Task: estimate the r2SCAN result for a neutral In-on-Rh antisite in Rh6In3B2Sn2 [P-62m] (26-atom cell, from the pure elements).
Answer: defect formation energy 1.61 eV

Q: What does r2SCAN+SOC give for a neutral Au-on-Ge antisite (Au_{Ge}) in CaAu2GaGe [P4/nmm] (pure-element reservoirs, 30-atom supercell) (remark: doubtful: it includes the strain energy of another functional's geometry)?
A: The defect formation energy is 0.41 eV.

Task: estimate the PET-OMAD-S (machine-learned potential) result for a neutral missing S atom (v_{S}) (next to 3 W) in TaWS4 [P-6m2] (pure-element reservoirs, 24-atom supercell) (remark: doubtful: it includes the strain energy of another functional's geometry).
Answer: defect formation energy 3.60 eV

Task: estimate the SevenNet-0 (machine-learned potential) result for a neutral Cu interstitial in Sn2Ge5Si5 [P-4m2] (48-atom cell, from the pure elements).
Answer: defect formation energy 0.52 eV

Task: estimate the r2SCAN result for a neutral Hf-on-Bi antisite (Hf_{Bi}) in Hf6GaBi2 [P-62m] (pure-element reservoirs, 27-atom supercell).
Answer: defect formation energy 2.47 eV

Q: What does r2SCAN give for a neutral missing O atom (v_{O}) in KBa2O6I [R-3] (pure-element reservoirs, 30-atom supercell)?
A: The defect formation energy is 2.73 eV.

Task: estimate the AM05 result for a neutral Si-on-Pd antisite (Si_{Pd}) (site 3 of 3) in Pd3NiSi4 [Pm] (pure-element reservoirs, 32-atom supercell) (remark: doubtful: it includes the strain energy of another functional's geometry).
Answer: defect formation energy 2.53 eV

Q: What does rVV10 give for a neutral S-on-Cl antisite (S_{Cl}) in AlSCl [P21/m] (pure-element reservoirs, 48-atom supercell)?
A: The defect formation energy is 2.65 eV.

Task: estimate the r2SCAN result for a neutral missing Sr atom (v_{Sr}) in strontium zinc oxide [P3121] (pure-element reservoirs, 36-atom supercell).
Answer: defect formation energy 8.12 eV

Q: What does LDA give for a neutral missing P atom (v_{P}) (site 6 of 8) in InGa2Al5P8 [Pm] (pure-element reservoirs, 32-atom supercell) (remark: doubtful: it includes the strain energy of another functional's geometry)?
A: The defect formation energy is 4.27 eV.

Task: estimate the rev-vdW-DF2 result for a neutral N interstitial (N_{i}) in MgZr3N [Cmcm] (pure-element reservoirs, 30-atom supercell) (remark: doubtful: it includes the strain energy of another functional's geometry).
Answer: defect formation energy -3.06 eV

Q: What does r2SCAN give for the neutral C interstitial (C_{i}) in VCrPd6 [P4/mmm] (pure-element reservoirs, 32-atom supercell) (remark: doubtful: it includes the strain energy of another functional's geometry)?
A: The defect formation energy is 1.50 eV.

Q: What does HSE06 give for a neutral missing La atom (v_{La}) in LaRuNAs [P4/nmm] (pure-element reservoirs, 32-atom supercell) (remark: doubtful: it includes the strain energy of another functional's geometry)?
A: The defect formation energy is 4.68 eV.

Q: What does PBEsol give for a neutral missing C atom (v_{C}) (next to 6 Nb) in HfNbCN [P3m1] (pure-element reservoirs, 32-atom supercell)?
A: The defect formation energy is 0.96 eV.

Task: estimate the r2SCAN+SOC result for the neutral F interstitial (F_{i}) in Ge7S2Se3Te2 [Cm] (pure-element reservoirs, 42-atom supercell) (remark: doubtful: it includes the strain energy of another functional's geometry).
Answer: defect formation energy -2.42 eV

Task: estimate the r2SCAN result for a neutral missing Au atom (v_{Au}) (site 3 of 4) in Au9AgIn2 [P4/mmm] (pure-element reservoirs, 24-atom supercell).
Answer: defect formation energy 0.23 eV

Task: estimate the r2SCAN result for a neutral Cl vacancy (next to 1 Mn) in Fr2MnCl4 [I4/mmm] (28-atom cell, from the pure elements).
Answer: defect formation energy 4.52 eV

Q: What does PBEsol give for a neutral missing Ge atom (v_{Ge}) in HfFe2Ge [Fm-3m] (pure-element reservoirs, 32-atom supercell) (remark: doubtful)?
A: The defect formation energy is 5.31 eV.

Q: What does r2SCAN give for the neutral B interstitial (B_{i}) in ZrIrGa2 [Cmcm] (pure-element reservoirs, 32-atom supercell) (remark: doubtful)?
A: The defect formation energy is 1.54 eV.

Q: What does r2SCAN+D3(BJ)+SOC give for a neutral missing B atom (v_{B}) in Ba3Rh7B2 [C2/m] (pure-element reservoirs, 36-atom supercell) (remark: doubtful: it includes the strain energy of another functional's geometry)?
A: The defect formation energy is 2.70 eV.

Q: What does PBEsol give for a neutral Pd-on-Cu antisite (Pd_{Cu}) in Ca2Pd2Cu [Immm] (pure-element reservoirs, 30-atom supercell)?
A: The defect formation energy is -0.48 eV.

Q: What does r2SCAN give for a neutral missing Sr atom (v_{Sr}) in SrCuSi3 [I4mm] (pure-element reservoirs, 25-atom supercell) (remark: doubtful)?
A: The defect formation energy is 3.15 eV.

Task: estimate the r2SCAN result for a neutral missing Y atom (v_{Y}) (next to 3 Si and 3 Te) in Y6Si2SbTe3 [P-1] (pure-element reservoirs, 36-atom supercell).
Answer: defect formation energy 4.45 eV

Task: estimate the r2SCAN result for a neutral Pd-on-Ag antisite in SrPdAg4 [F-43m] (24-atom cell, from the pure elements).
Answer: defect formation energy -0.42 eV

Task: estimate the r2SCAN+SOC result for a neutral Al vacancy (next to 6 Al and 6 Ti) in Ti4WAl2C3 [R3m] (40-atom cell, from the pure elements) (remark: doubtful: it includes the strain energy of another functional's geometry).
Answer: defect formation energy 3.19 eV

Q: What does HSE06 give for a neutral Au-on-Cu antisite (Au_{Cu}) in ZrAuCu4 [F-43m] (pure-element reservoirs, 24-atom supercell) (remark: doubtful: it includes the strain energy of another functional's geometry)?
A: The defect formation energy is 0.17 eV.

Task: estimate the PBEsol result for a neutral Ge vacancy (site 3 of 3) in SnGe3SeTe3 [R3m] (32-atom cell, from the pure elements).
Answer: defect formation energy 0.38 eV

Task: estimate the HSE06 result for a neutral Nb vacancy (site 4 of 4) in Ta2Nb4As3P3 [Cm] (36-atom cell, from the pure elements) (remark: doubtful: it includes the strain energy of another functional's geometry).
Answer: defect formation energy 4.60 eV

Task: estimate the LDA result for a neutral Se-on-S antisite (Se_{S}) (site 1 of 3) in Ge7S3Se4 [Cm] (pure-element reservoirs, 42-atom supercell) (remark: doubtful: it includes the strain energy of another functional's geometry).
Answer: defect formation energy 0.20 eV

Task: estimate the rev-vdW-DF2 result for a neutral missing S atom (v_{S}) (next to 2 Ta and 1 Zr) in a sheet of Zr2TaS6 (pure-element reservoirs, 27-atom supercell) (remark: doubtful: it includes the strain energy of another functional's geometry).
Answer: defect formation energy 2.78 eV

Task: estimate the PBEsol result for a neutral Cr-on-As antisite (Cr_{As}) (next to 3 Cr and 6 Ti) in TiCrAs [P-62m] (pure-element reservoirs, 27-atom supercell).
Answer: defect formation energy 3.30 eV

Task: estimate the MS-PBEl result for a neutral Ga-on-Ti antisite (Ga_{Ti}) in TiGaF5 [C2/c] (pure-element reservoirs, 28-atom supercell) (remark: doubtful: it includes the strain energy of another functional's geometry).
Answer: defect formation energy 4.24 eV